When the etch step (*O)SnF3 + H2O(g) → *OH + SnF3(OH)(g) (H2O breaking the last Sn-O back bond; once the site has reacted with 2 HF; Sn in place of the reacting Si atom; the site also has a dative bond to *OH) on α-cristobalite SiO2(101) with 4.9 single silanols per nm² (1.63 nm² cell) is calculated with transition-state theory on HSE06-D3(BJ)//r²SCAN+rVV10 with a ωB97M-V cluster correction (remark: r2SCAN+rVV10 missed its lab check on barriers; a higher saddle may lie on the way; other bonds change too; the products lie above the transition state; the saddle may be that of another motion; this method's largest rise lies between other states), the log10 of the reaction rate per free site in s⁻¹ from the gas phase at 1 Torr and 250 °C is 2.2, the log10 of the reaction rate per free site in s⁻¹ from the gas phase at 1 Torr and 600 °C is 2.4, the log₁₀ of the surface reaction rate constant k (s⁻¹) from the adsorbed state at 25 °C is -0.4, the log₁₀ of the surface reaction rate constant k (s⁻¹) from the adsorbed state at 250 °C is 5.9 and the log₁₀ of the surface reaction rate constant k (s⁻¹) from the adsorbed state at 600 °C is 9.2.
We ran r²SCAN molecular dynamics on a lattice Ga atom given an initial recoil energy in gallium antimonide (F-43m, cubic) (primary knock-on atom with 4 bonds to Sb, initial kinetic energy 6.91 eV, directed along [0.34 0.92 -1], 49° from head-on with a bonded neighbor, aimed 1.1 Å wide of the Ga atom 4.2 Å ahead, one 144-atom simulation at 0 K) and found that its recoil atom displacement after 655.11 fs is 5.41 Å.
When a random distribution of Si on the Al sublattice of IrAl (Pm-3m, cubic) (6.1 defects per 100 lattice sites, i.e. 12% of the Al sublattice, static lattice, directionally averaged) is calculated with r²SCAN + Kubo-Greenwood on PBEsol geometries (remark: the extrapolation to zero broadening is over 20% unsure; unreliable and perhaps mostly an artifact, as the method gives even the perfect crystal a sizable resistivity; a cell changed shape, which a film might not allow), the residual resistivity ρ_0 is 4.5 μΩ·cm and the specific residual resistivity of the defects ρ_0/c is 0.73 μΩ cm per % of sites.
When the nearest metal to an H on metal at an O vacancy holding two H (charge +2) in amorphous oxide of Ga and Zn in the atomic ratio 5:1 is calculated with r²SCAN ΔSCF (remark: not checked against measurements; a learned potential made the glass), the 1-standard-deviation spread of the Ga 2p XPS chemical shift over the 8 sites at which that atom is gallium is 0.24 eV.
When the reaction MoH2Cp2(g) + 2 SiH4(g) → MoSi2(s) + CpH(g) + 5/2 C2H2(g) + 9/2 H2(g) is calculated with RPBE//rev-vdW-DF2 (remark: this method missed its lab check, putting depositions too far uphill), the electronic contribution to the reaction energy is 3.32 eV, the thermodynamic driving force as ΔG of reaction at 200 °C, each gas at 1 bar is -0.28 eV, the thermodynamic driving force as ΔG of reaction at 300 °C, each gas at 1 bar is -0.97 eV and the thermodynamic driving force as ΔG of reaction at 400 °C, each gas at 1 bar is -1.66 eV.
We ran HSE06 hybrid DFT on an antimony dopant on a selenium site in rocksalt lead selenide and found that its closest antimony–lead distance, charge state -1 is 3.00 Å and its Δr(Sb) from the lattice site, q = -1 is 0.06 Å.
We ran BEEF-vdW on rev-vdW-DF2 geometries on an ordered monolayer of the carboxylic acid C19H38O2 (R-COOH → RCOO* + ½ H2, R = octadecyl) on clean aluminum (111) surface (grafting density 4.84 molecules/nm², 1 per simulation cell) (remark: not checked against measurements) and found that its work function of the unfunctionalized surface is 4.32 eV.
When an O atom (bonded to 3 Ga and 1 Zn; 3.29 Å from the defect) at interstitial H (charge +1; as a hydroxyl; nearest metals Zn at 2.5 Å, Ga at 2.6 Å, In at 2.6 Å, Ga at 2.8 Å and Ga at 2.8 Å) in amorphous 1:4:1 indium-gallium-zinc oxide is calculated with r2SCAN meta-GGA (remark: such values missed their lab check; a learned potential made the glass; includes a lasting rearrangement of the glass), the ¹⁷O C_Q is 3.75 MHz and the asymmetry parameter η of the electric field gradient tensor is 0.73.
We ran transition-state theory on rev-vdW-DF2//r²SCAN+rVV10 on the etch step (*Si)2(*SiCl)SiCl + CF3(g) → (*Si)(*SiCl)SiCl(CF3) + *Si• (CF3• breaking the Si-Si back bond) on Cl/Si(100)-(2×1) with Cl-Si-Si-Cl dimers (1.18 nm² slab model) (remark: r2SCAN+rVV10 missed its lab check on barriers; a higher saddle may lie on the way; a lower path may exist; semilocal DFT tends to lower or remove radicals' barriers) and found that its log10 of the reaction rate per free site in s⁻¹ from the gas phase at 1 Torr and 25 °C is -11.3, its log10 of the reaction rate per free site in s⁻¹ from the gas phase at 1 Torr and 250 °C is -6.0, its log10 of the reaction rate per free site in s⁻¹ from the gas phase at 1 Torr and 600 °C is -3.0 and its log₁₀ of the surface reaction rate constant k (s⁻¹) from the adsorbed state at 25 °C is -2.2.
We ran DFT-LDA on vacancy-compensated Si-doped rocksalt ZnO (Si on 2.08% and vacancies on 2.08% of all cation sites) (0 GPa, Zn46SiO48 quasirandom supercell, single configuration) (remark: the same calculation in r2SCAN+rVV10 missed its lab check) and found that its ΔE relative to wurtzite is 177.8 meV per formula unit.
When F on O's site in amorphous Ga-Zn oxide (Ga:Zn = 1:1) (at an O site originally bonded to Ga at 1.84 Å, Ga at 1.89 Å, Zn at 1.91 Å) is calculated with HSE06 (relaxed in HSE06) (remark: a learned potential made the glass; not checked against measurements; one site in one model; includes a lasting rearrangement of the glass), the Fermi level, counted upwards from the conduction band minimum, at which the ion takes two electrons and parts into a neutral O vacancy and a distant ion (charge +1) is 0.01 eV.
When a Cl atom (bonded to Al; accepting an H bond from N; one of 3 alike) of intact adsorbed AlCl3 on amorphous Si2N2O surface bearing 1.7 NH2, 3.4 OH and 3.4 NH nm⁻² (θ = 0.85 nm⁻²) is calculated with r²SCAN+rVV10 (remark: one small patch, and a learned potential made the glass; the surface is metastable, as it has a lower form; a bond of the surface opens), the length of the Cl–Al bond is 2.13 Å, the H···A hydrogen-bond length (accepted from N) is 2.57 Å and the vertical distance above the highest heavy atom of the adsorbate-free surface is 2.1 Å.
When a bismuth dopant on a boron site in cubic boron arsenide (F-43m, cubic) (charge +2, atom: As with 3 B at 2.05 Å and 1 Bi at 2.51 Å, 2.5 Å from the defect) is calculated with PBEsol ΔSCF on r²SCAN geometries (remark: such values missed their lab check; one k-point can split like atoms by about 0.3 eV; less sure, as charge may have moved towards the hole), the ΔE_B(As 3d) relative to the perfect crystal is 1.12 eV.
When the Rh(111)/double-layer graphene coincidence interface containing Al (one solute atom in 0.81 nm², cells matched 13:16 at the surfaces, in-plane twist 13.9°, graphene strains -1.6% and -1.6%) is calculated with RPBE+D4 (remark: the same calculation in r2SCAN missed its lab check; an idealized interface, with no sites tried inside the graphene; its dispersion energy is unsure; its electronic state is unsure), the Rice-Wang strengthening energy per solute atom (negative if embrittling) with the solute on the graphene fracture surface is 5.15 eV.
We ran r²SCAN ΔSCF on r²SCAN+rVV10 geometries on a surface Zn atom (bonded to 3 O, and to Cl of the adsorbate; 1.4 Å below the adsorbate-free surface's top heavy atom; Zn-O 1.95 to 1.97 Å, Zn-adsorbate Cl 2.44 Å) beside intact adsorbed HfCl4 on hydroxylated w-ZnO(0001) with a bridging OH coverage of 5.6 nm⁻² (θ = 0.92 nm⁻²) (remark: its lab check passed, but had no case like this; the slab has an unscreened polarization field; the slab's own field lowers the top's lines by roughly 0.2 eV against the substrate's; a bond of the surface opens) and found that its Zn 2p3/2 binding energy shift relative to the substrate peak is 0.78 eV and its initial-state component of the Zn 2p3/2 binding energy shift with respect to the substrate line is 0.79 eV.
When the calcium-vacancy pair (Ca_Ga–V_O) in β-gallium oxide (with the O site 3-coordinated by Ga (⟨d⟩ = 1.91 Å) and the Ga site 6-coordinated by O (⟨d⟩ = 2.00 Å), net spin moment 1 μ_B at q = 0, 0 μ_B at q = -1, q = -1 metastable) is calculated with DD-r²SCAN (remark: one charge is never the lowest (negative U); the host also self-traps holes; such values missed their lab check), the photoluminescence linewidth at 0 K for recombination of a valence-band hole with the defect in charge state -1 is 0.54 eV.